DFT results

DFT (PBEsol) run on La2Mn2O3Se2 (space group I4/mmm) finished: E_f = -2.1 eV/atom
DFT (PBEsol) run on Sr2Fe2OS2F2 (space group I4/mmm) finished: E_f = -2.1 eV/atom
revTPSS run on Sc3As2S (space group P-3m1) finished: E_f = -1.7 eV/atom
r2SCAN meta-GGA run on TaNb2N3 (space group P63mc) finished: E_f = -0.9 eV/atom